First-principles data

formula  symmetry  system  method  calculated forbidden gap width at the crystal surface [eV]
rhombohedral NaBS2(11-20) surface  R-3c  Na (out of Na2S) termination above NaS (out of Na2S) and S  DFT (r2SCAN)  2.84
monoclinic SiO2(010) surface  Cc  O termination above Si  DFT (r2SCAN)  2.40